DFT results

Task: estimate the PBEsol ΔSCF on r2SCAN geometries result for Ca on the Zr site complexed with the O vacancy (Ca_Zr–V_O) in baddeleyite (zirconia) (charge -2, on the O site with 3 Zr at 2.05 to 2.16 Å, atom: Ca with 6 O at 2.20 to 2.41 Å, part of the defect) (remark: such values missed their lab check, which had only other elements).
Answer: core-level Ca 2p binding-energy shift (relative to Ca on Zr's site at charge -2) -0.23 eV

Task: estimate the HSE06 ΔSCF on r2SCAN geometries result for C on the O site complexed with Ca on the Al site (C_O–Ca_Al) in corundum (alumina) (charge +1, atom: Ca with 5 O at 2.11 to 2.54 Å and 1 C at 2.46 Å, part of the defect) (remark: such values missed their lab check, which had only other elements).
Answer: core-level Ca 2p binding-energy shift (relative to Ca on Al's site at charge -1) 1.82 eV

Q: What does r2SCAN ΔSCF give for Ca on the Hf site complexed with a Cu interstitial (Ca_Hf–Cu_i) in monoclinic hafnium oxide (charge +1, atom: Ca with 7 O at 2.20 to 2.38 Å and 1 Cu at 2.56 Å, part of the defect) (remark: such values missed their lab check, which had only other elements)?
A: The core-level Ca 2p binding-energy shift (relative to Ca on Hf's site at charge -2) is 0.67 eV, the initial-state part of the Ca 2p shift (relative to Ca on Hf's site at charge -2) is 0.80 eV and the final-state (screening) part of the Ca 2p shift (relative to Ca on Hf's site at charge -2) is -0.13 eV.

Q: What does PBEsol ΔSCF on r2SCAN geometries give for Ca on the La site complexed with Mg on the Al site (Ca_La–Mg_Al) in rhombohedral lanthanum aluminate in No. 167 (charge 0, atom: Ca with 10 O at 2.32 to 2.93 Å, part of the defect) (remark: such values missed their lab check, which had only other elements)?
A: The core-level Ca 2p binding-energy shift (relative to Ca on La's site at charge -1) is -0.25 eV.